Formula  Symmetry  Case  Functional  Bader charge of the Ir atom (defect charge +2) [e]  Bader charge of the Ir atom (defect charge +1) [e]  Bader charge of the Ir atom (defect charge 0) [e]  Bader charge of the Ir atom (defect charge -3) [e]  Bader charge of the Ir atom (defect charge -5) [e]
alpha-TeO2  P41212  Ir on Te's site  r²SCAN  2.12  1.93  1.72  0.69  0.64